DFT results

Compound & Theory & Interface energy [J/m²] \\
\hline
Ru$_2$Si deposited on Si(110), with O segregated at the interface & DFT (r2SCAN) & -1.45 \\
MoSi$_2$ deposited on Si(001), with Er segregated at the interface & DFT (r2SCAN) & 1.34 \\
Ta2Si on Si(111), with segregated Pt & DFT (r2SCAN) & 0.78 \\
ZrC deposited on 3C-SiC(001) & DFT (r2SCAN) & 2.76 \\
TiSi2 on SiGe(001) & DFT (r2SCAN) & 1.57 \\
YGa$_2$ deposited on 3C-SiC(001) & DFT (r2SCAN) & 1.38 \\
Ti$_2$Pd$_3$ deposited on Ga$_2$AsSb(110) & DFT (r2SCAN) & 0.41 \\
ScPt$_3$ deposited on 3C-SiC(110) & DFT (r2SCAN) & 1.56 \\
TaSi$_2$ deposited on AlGaN$_2$(10-10) & DFT (r2SCAN) & 1.88 \\
VAu2 on GaN(0001) & DFT (r2SCAN) & 1.26 \\
Ta$_2$Se deposited on 3C-SiC(001) & DFT (r2SCAN) & 1.04 \\
ScGa$_3$ deposited on 6H-SiC(0001) & DFT (r2SCAN) & 1.33 \\